[r²SCAN+rVV10] orthorhombic Si₂N₂O (110)/orthorhombic InS (010) interface: interface separation energy = 1.03 J m-2, shortest film–substrate distance = 2.17 angstrom, interfacial dipole energy = -0.215 eV
[r²SCAN+rVV10] cubic MgS (100)/rhombohedral NaInSe₂ (101̄4) interface: interface separation energy = 0.350 J m-2, shortest film–substrate distance = 2.93 angstrom, interfacial dipole energy = 0.0465 eV
[r²SCAN+rVV10] tetragonal Nb₅Te₄ (100)/tetragonal WB (001) interface: interface separation energy = 1.28 J m-2, shortest film–substrate distance = 2.30 angstrom, contact potential difference V_CPD = -0.631 eV
[r²SCAN+rVV10] B3 AlSb (111)B/trigonal BaMg₂As₂ (0001) interface, lattice match 2: interface separation energy = 1.08 J m-2, shortest film–substrate distance = 2.34 angstrom, interfacial dipole energy = 0.395 eV